First-principles data

wurtzite GaN in P63mc, Pb on Ga's site, charge 0, spin 1/2, about C3v symmetry, nucleus: N with 3 Ga at 1.92 Å and 1 Pb at 2.25 Å, with the most spin
functional: PBEsol on HSE06 geometries
isotropic part of the nitrogen-14 hyperfine tensor: 49.1 MHz
dipolar hyperfine coupling T of ¹⁴N (A∥ = A_iso + 2T): 8.28 MHz
quadrupolar coupling constant C_Q for nitrogen-14: 0.01 MHz
Voronoi atomic spin population ρ: 0.169 electrons

w-aluminum nitride, technetium replacing aluminum, charge -1, spin 5/2, about C3v symmetry, nucleus: N with 3 Al at 1.83 to 1.84 Å and 1 Tc at 2.15 Å, 2.15 Å from the atom with the most spin, mean of 3 alike
functional: DD-PBE0 on HSE06 geometries
isotropic part of the nitrogen-14 hyperfine tensor: 2.02 MHz
dipolar hyperfine coupling T of ¹⁴N (A∥ = A_iso + 2T): -0.11 MHz
quadrupolar coupling constant C_Q for nitrogen-14: 0.30 MHz
Voronoi atomic spin population ρ: 0.179 electrons

h-boron nitride, vacant boron site neighboring carbon replacing nitrogen, at the measured lattice, charge -1, spin 1/2, about C1 symmetry, nucleus: N with 3 B at 1.42 to 1.63 Å, part of the defect, 2.82 Å from the atom with the most spin
functional: HSE
remark: a lower, rearranged state exists
isotropic part of the nitrogen-14 hyperfine tensor: 0.15 MHz
dipolar hyperfine coupling T of ¹⁴N (A∥ = A_iso + 2T): 0.28 MHz
quadrupolar coupling constant C_Q for nitrogen-14: -2.73 MHz
nuclear quadrupole coupling asymmetry η: 0.54
Voronoi atomic spin population ρ: 0.003 electrons
spin-up minus spin-down p occupation in the atom's PAW sphere: 0.002 electrons